DFT results

1. As1 I1 S1 (No. 12): GLLB-SC effective mass of electrons 0.26 m_0
2. Y2Pd4SnSi3 (Amm2): PET-OMat-S (machine-learned potential) ΔEf -0.86 eV atom⁻¹
3. Ca1 F2 N2 Sr3 (No. 166): GGA-PBEsol lowest zone-center optical phonon frequency (negative if imaginary) -76.62 cm⁻¹, average high-frequency dielectric constant 4.689, long-wavelength refractive index n∞ averaged over polarisation directions 2.165
4. B2 Mg1 O6 Si1 (No. 148): MACE-MPA-0 (machine-learned potential) (remark: without LO-TO splitting) highest phonon wavenumber at q = 0 (without LO–TO splitting) 1214 cm⁻¹
5. CaCd2O3 (P-3m1): optPBE-vdW average volume per atom 13.8 Å^3/atom
6. Ge2 Se1 Te1 (No. 160), +1% biaxial strain in the (0001) plane: HSE calculated energy band gap 0.67 eV
7. beta-SrCN2 (R-3m): DD-r2SCANH calculated energy band gap 5.67 eV
8. Ag2 Ba1 S2 Si1 Te2 (No. 5): r2SCAN-L effective mass of electrons 0.54 m_0
9. TiPdB (P-3m1): mBEEF density of electronic states g(E) within roughly 0.2 eV on either side of the Fermi level 0.377 states/eV per atom
10. Bi1 In1 O2 (No. 194), -2.4% biaxial strain in the (11-20) plane: GGA-PBEsol average volume per atom 16.3 Å^3/atom
11. As5 Ga3 In3 Sb1 (No. 25): mTASK calculated Eg^dir 0.463 eV
12. C1 N2 Ta6 (No. 149): HSE12 stiffness matrix element C33 564.2 GPa, stiffness matrix element C44 186.7 GPa, polycrystalline Poisson's ratio ν (Hill average) 0.263, speed of sound (longitudinal, polycrystalline) 5.902 km/s, speed of sound (shear waves, polycrystal) 3.349 km/s, Debye temperature (elastic) 467.9 K
13. FeB-type TiSi, -0.8% biaxial strain in the (100) plane: PET-MAD-S 1.6 (machine-learned potential) (remark: without LO-TO splitting) highest phonon wavenumber at q = 0 (without LO–TO splitting) 457 cm⁻¹
14. Al1 Cu1 Nb2 (No. 139): HSE density of electronic states g(E) within roughly 0.2 eV on either side of the Fermi level 0.389 states/eV per atom, average electron speed at the Fermi level 6.079 10⁵ m/s
15. MoNi2 (C2/c): AM05 (remark: doubtful: it includes the strain energy of another functional's geometry) ΔEf -0.05 eV atom⁻¹
16. As1 Cl5 Fr2 (No. 107): PET-MAD-S 1.6 (machine-learned potential) stiffness matrix element C44 9.66 GPa, polycrystalline Poisson's ratio ν (Hill average) 0.223, speed of sound (longitudinal, polycrystalline) 2.618 km/s, speed of sound (shear waves, polycrystal) 1.563 km/s, Debye temperature (elastic) 158.0 K